DFT results

amorphous Te₅₂Se₂₂Si₂₁In₅ by r2SCAN with HSE06's shift (remark: a learned potential made the glass; this method failed a lab check: Tauc gap, between like materials) -> calculated Eg (Tauc) 1.10 eV